DFT results

Crystal, System, Method, Remark, "Polar displacement at the film centre normalised to bulk, projected on the bulk polarisation direction [%]", in-plane cation–anion polar displacement magnitude δ∥ at the film center [Å], "Polar shift of the cation sublattice against the anion sublattice at the slab center, toward the positive face [Å]"
isolated ZnO(0001) slab of 2 cation planes built from the P6_3mc wurtzite phase, "2×2 cell, with 2 × (F⁻ added on the positive face and H⁺ added on the negative face) per 36 Å² cell", r2SCAN+rVV10, not checked against measurements, 100, 0.030, 0.625
a free-standing (111) film of 8 cation layers cut from polar orthorhombic (Pca21) Hf0.5Zr0.5O2, "polar axis c, Hf and Zr in alternate planes, bare", r2SCAN+rVV10, not checked against measurements, 76, 0.223, 0.059